DFT results

GGA-PBEsol gives S replacing Cl in Tl$_{2}$InTiCl$_{6}$ (space group R-3) (1 in 18) a near-Fermi-level density of states (DOS, window half-width ≈ 0.4 eV) of 0.387 states/eV per atom, a spin polarization P close to the Fermi level of 78.44 %, a total spin magnetic moment of the cell of 2 μ_B and a largest atomic spin magnetic moment of 0.728 μ_B.
HISS predicts that K$_{2}$MnCl$_{4}$Br$_{2}$ (space group I4/mmm) has a computed band gap of 1.47 eV.
r²SCAN gives V$_{2}$Cr$_{2}$GaSe$_{8}$ (space group Imm2) (remark: doubtful: the cell's symmetry or starting geometry may have kept it from a lower structure) a computed band gap of 0.00 eV.
GGA-PBEsol predicts that Ca$_{3}$Sn(0001) surface (space group P6$_{3}$/mmc) (11.1 Å film) has a specific surface energy of 0.74 J/m².